Calculated properties

h-BN (space group P63/mmc), C atom occupying a B lattice site next to a B vacancy defect, at the measured lattice, charge -1, spin 1/2, about Cs symmetry, nucleus: B with 3 N at 1.40 to 1.49 Å, 3.75 Å from the atom with the most spin by HSE (remark: in a test radical the isotropic part was over 25% off the all-electron value) -> ¹¹B Fermi contact term A_iso 9.75 MHz, A_dip(¹¹B) (A∥ = A_iso + 2A_dip) 5.07 MHz